First-principles data

| Compound | Case | Functional | Highest harmonic wavenumber of the guest with the sheet frozen [cm^-1] | Harmonic frequency of the adsorbate's 2nd highest mode (frozen substrate) [cm^-1] | ω<sub>harm</sub> of the guest (3rd highest mode, frozen sheet) [cm^-1] |
|---|---|---|---|---|---|
| one B atom on free-standing monolayer h-BN with a four-atom hole (one N and its three neighbours) whose 6 rim atoms are replaced by O | where it lands | r2SCAN+rVV10 | 1206 | 469 | 306 |